ZrC (100) on Cs₂ZrCl₆ (100) by r2SCAN+rVV10 with HSE06 band edges (remark: this method failed a lab check: a barrier's change between two metals on one substrate) → electron barrier 1.20 eV, hole barrier 3.72 eV
MoP (101̄0)/ZrMo₂O₈ (001) stack by r2SCAN+rVV10 → shortest distance across 1.62 Å, interface dipole 0.0351 eV